First-principles data

When GaSb-I(110) surface (t<sub>film</sub> = 17.3 Å) is calculated with r2SCAN meta-GGA (remark: doubtful: it includes the strain energy of another functional's geometry), the surface energy γ is 0.57 J/m2.